We ran r2SCAN+rVV10//rev-vdW-DF2 on the reaction MoH2Cp2* → MoH2(cyclo[CCHCHCHCH])(Cp)* + H* on Mo(110) precovered with 10.3 CO per nm² (1.75 nm² cell) (remark: the same calculation in rev-vdW-DF2 missed its lab check on clean surfaces' barriers; an adsorbate's ring lies on the surface, and has nearly left its metal; an adsorbed state may be short-lived; the barrier may be far too high, as the path may not begin at the reactant's lowest pose) and found that its activation barrier from the adsorbed reactant is 1.26 eV.
We ran rev-vdW-DF2 on the dissociation step *SiH(CH3)3 → *SiH(CH3)2 + *CH3 on Si/Ir(111) with 7.8 Si atoms per nm² already on the surface (supercell area of 1.03 nm²) (remark: this method missed its lab check on clean surfaces' barriers) and found that its activation barrier from the adsorbed reactant is 1.24 eV, its energy of the transition state relative to the gas-phase reactant is 0.84 eV and its energy of the transition state less that on the clean surface, both relative to the gas is 0.29 eV.
When the conversion of adsorbed CH3CH2OH to adsorbed CH2CH2OH plus adsorbed hydrogen on Ru(0001) covered beforehand by 0.6 p-cymene per nm² (1.59 nm² cell, cymene: p-cymene) is calculated with rev-vdW-DF2 (remark: this method missed its lab check on clean surfaces' barriers), the activation barrier from the adsorbed reactant is 0.67 eV and the reverse activation barrier from the separately adsorbed products is 0.79 eV.
When N2H4* → 2 NH2* on NH-precovered Rh(211) (9.4 NH/nm²) (supercell area of 1.07 nm²) is calculated with RPBE//rev-vdW-DF2 (remark: the barrier may be too high, as the path starts above the reactants' lowest state; the layer rearranges into a higher form than its reference, and a lower one may exist), the activation barrier from the adsorbed reactant is 1.12 eV, the reverse activation barrier from the separately adsorbed products is 2.07 eV and the energy of the transition state less that on the clean surface, both relative to the gas is 1.76 eV.